First-principles data

We ran RPBE on rescaled r²SCAN geometries on interstitial Ar (Arᵢ) diffusion in Ti₂AlC (space group P6₃/mmc, no. 194) (on the way Ar takes a site of Al and pushes that atom out) (remark: not checked against measurements; one hop wasn't confirmed by a DFT saddle, so a barrier may be higher; a lower path may have been missed) and found that its migration energy E_m within the (001) plane excluding ZPE is 0.50 eV and its migration energy E_m within the (001) plane including r2SCAN ZPE is 0.47 eV.
We ran r2SCAN meta-GGA on Br migration by the interstitial mechanism in WC (space group P-6m2) (at rest Br takes a site of C and pushes that atom out) (remark: not checked against measurements; the small cell strains the interstitial, raising its energy; the small cell strains the saddle, raising its energy; a lower path may have been missed) and found that its migration energy E_m within the (001) plane excluding ZPE is 6.42 eV and its E_m in the (001) plane (incl. ZPE) is 6.41 eV.
We ran r2SCAN meta-GGA on interstitial S (Sᵢ) diffusion in Ni₂Si (space group Pnma, no. 62) (remark: not checked against measurements; the small cell strains the interstitial, raising its energy; the small cell strains the saddle, raising its energy; an unconverged hop may be higher) and found that its migration energy E_m within the (001) plane excluding ZPE is 0.47 eV and its E_m in the (001) plane (incl. ZPE) is 0.46 eV.